Computed values

rhombohedral Ca₃GeSe₄ (R3̄m, rhombohedral) by r2SCAN+rVV10 → ρ 4.22 g/cm3, energy above the convex hull of competing phases 57 meV/atom, cohesive energy per atom 4.45 eV/atom
rhombohedral LuIr₃Si₇ (R3̄c, rhombohedral) by r²SCAN → shear modulus μ 133 GPa, Young's modulus 324 GPa
cubic Li₃Y₃Se₂O₁₂ (Ia3̄d, cubic) by HSE06 → volume per atom 11 Å³ per atom
tetragonal Tl₅AgS₈ (P4̄, tetragonal) by r2SCAN+rVV10 → ρ 6.31 g/cm3, cohesive energy per atom 2.99 eV/atom
tetragonal ZnB₂Se₄ (I4̄, tetragonal) by r2SCAN+rVV10 → shear modulus μ 46 GPa, Young's modulus 114 GPa
tetragonal NbNF (P4/mmm, tetragonal) by r²SCAN → shear modulus μ 123 GPa, Young's modulus 314 GPa
rhombohedral zinc gallate (ZnGa₂O₄) (R3̄, rhombohedral), (101̄0) surface by r²SCAN → E_vac − E_VBM 6.7 eV
rhombohedral indium(III) nitride (InN) (R3m, rhombohedral) by r²SCAN → ρ 6.85 g/cm3, energy above the convex hull of competing phases 8 meV/atom, cohesive energy per atom 3.69 eV/atom, DOS at the Fermi level 0.00 per eV per atom; vs measured: InN (P63mc): cohesive energy 3.86 eV per atom (heats of formation); InN (hexagonal, P63mc): density 6.88 g/cm³ (298 K)